Pd5Sn (#65) by rMS-RPBEl (remark: doubtful: it includes the strain energy of another functional's geometry) => formation energy -0.37 eV per atom
YScTa2Ir4Sb4 (#4), superlattice with 2/2 periodicity by PBEsol => formation energy -0.75 eV per atom
CsGdSeS (#10), superlattice with 1/1 periodicity by MACE-MPA-0+D3(BJ) (machine-learned potential) => formation energy -1.88 eV per atom
ordered Ta0.5Nb0.5Te2 (#156), superlattice with 4/4 periodicity by r2SCAN+D3(BJ) => formation energy -0.46 eV per atom